First-principles data

PBEsol on r²SCAN+rVV10 geometries gives a Pca2_1 HfO₂ (010) slab in vacuum (6 cation layers) (polar c axis, coverage of 1 NH₃ per 26 Å² on each face) (remark: not checked against measurements; sensitive to the arrangement of H) an absolute value of the vacuum-level discontinuity across the film of 0.01 eV. LDA on r²SCAN+rVV10 geometries gives an isolated slab with 5 metal-atom layers built from bulk P21/c ZrO₂ in the (1̄11) orientation (adsorbate density 3 NH₃/44 Å² on each face) (remark: not checked against measurements; sensitive to the arrangement of H) an absolute value of the vacuum-level discontinuity across the film of 0.00 eV. r²SCAN on r²SCAN+rVV10 geometries predicts that an isolated slab with 5 metal-atom layers built from bulk P21/c Hf₀.₅Zr₀.₅O₂ in the (111) orientation (alternating Hf and Zr planes, 5 H₂O adsorbed per 49 Å² cell on each surface) (remark: not checked against measurements; some molecules are loosely bound and turn easily; sensitive to the arrangement of H) has an absolute value of the vacuum-level discontinuity across the film of 0.09 eV.